First-principles data

HSE06 + SOC predicts that the In$_{0.1875}$Ga$_{0.8125}$As$_{0.6875}$Sb$_{0.3125}$/In$_{0.1875}$Al$_{0.5625}$Ga$_{0.25}$As$_{0.375}$Sb$_{0.625}$ interface, pseudomorphic on InP(001) has a conduction band discontinuity ΔE$_c$ (positive if higher in the second layer) of 0.775 eV, a valence band discontinuity ΔE$_v$ (positive if higher in the first layer) of -0.0651 eV, a calculated band gap E$_g$ of the first layer of 0.569 eV and a calculated band gap E$_g$ of the second layer of 1.28 eV.

r2SCAN+rVV10 gives sodium telluride (110) covered by bismuth orthosilicate (110) a work of separation W$_{sep}$ of 0.758 J/m^2, a smallest cross-interface atomic separation of 2.17 Å and an interfacial dipole of 0.599 eV.

DFT-r2SCAN predicts that trigonal Bi$_2$C$_6$Ta$_7$ [P$\bar{3}$m1] has a ΔH$_f$ of -0.5 eV/atom.

r2SCAN+rVV10 with HSE06 band edges predicts that P41212 TeO2(101) on Fm-3m GeTe(100) has a valence band discontinuity ΔE$_v$ (positive if higher in the film) of -3.11 eV and a conduction band discontinuity ΔE$_c$ (positive if higher in the film) of 0.730 eV.

HSE06 + SOC gives the germanium/CdMgS (25% Cd) interface, pseudomorphic on GaAs(110) a valence band discontinuity ΔE$_v$ (positive if higher in the first layer) of 2.88 eV, a calculated band gap E$_g$ of the first layer of 0.711 eV and a calculated band gap E$_g$ of the second layer of 3.71 eV.

DFT-r2SCAN predicts that a (10-11)-oriented ErIr3B2 surface [P6/mmm, no. 191] has a workfunction of 4.3 eV.

r2SCAN+rVV10 gives hexagonal molybdenum ditelluride (0001) covered by magnesium sulfide (100) a work of separation W$_{sep}$ of 0.302 J/m^2, a smallest cross-interface atomic separation of 3.54 Å and an interfacial dipole of 0.0465 eV.

DFT-r2SCAN predicts that monoclinic Hf$_4$In$_5$Ir$_2$ [P2/m] has a work of adhesion to GaN(10$\bar{1}$0) (r2SCAN) of 1.83 J/m^2 and a r2SCAN ratio of work of adhesion on GaN(10$\bar{1}$0) to work of cohesion of 0.72.

r2SCAN+rVV10 with HSE06 band edges gives P63mc CdSe(10-10) on I41/amd GdVO4(100) (remark: 4f levels left out) a valence band discontinuity ΔE$_v$ (positive if higher in the film) of 2.78 eV and a conduction band discontinuity ΔE$_c$ (positive if higher in the film) of -0.225 eV.

DFT-r2SCAN gives tetragonal Be$_2$HfNi$_4$Si$_2$ [P4/mmm] a net magnetic moment μ of 0.0 μ_B/atom.

r2SCAN+rVV10 predicts that Fd-3m MgCu2(111) on Pm-3m BaSnO3(100), fit 2 (remark: this method failed a lab check: work of separation) has a work of separation W$_{sep}$ of 2.66 J/m^2.

DFT-r2SCAN predicts that tetragonal Fe$_6$NSi$_2$ [I4/mmm] has a theoretical density of 6.85 g cm⁻³, an energy relative to the most stable decomposition products of 280 meV per atom, a cohesion energy of 4.78 eV/atom and a N(E$_F$) of 0.61 per eV per atom.

r2SCAN+rVV10 with HSE06 band edges gives R-3m Ba3V2O8(0001) on R-3m Ba3As2O8(0001) a valence band discontinuity ΔE$_v$ (positive if higher in the film) of 0.226 eV and a conduction band discontinuity ΔE$_c$ (positive if higher in the film) of -0.702 eV.

r2SCAN+rVV10 gives SiGe(110) covered by Ca$_3$Ti$_2$O$_7$(100) a work of separation W$_{sep}$ of 1.10 J/m^2, a smallest cross-interface atomic separation of 1.65 Å and an interfacial dipole of -3.58 eV.

a dielectric-dependent hybrid + SOC gives NaSbO3/AgNbO3 on SrTiO3(001) a valence band discontinuity ΔE$_v$ (positive if higher in the first layer) of -1.57 eV, a calculated band gap E$_g$ of the first layer of 3.31 eV and a calculated band gap E$_g$ of the second layer of 2.18 eV.

DFT-HSE06 gives cubic AlGa$_7$Sb$_8$ [F$\bar{4}$3m] a calculated electronic band gap E$_g$ with SOC included of 0.69 eV.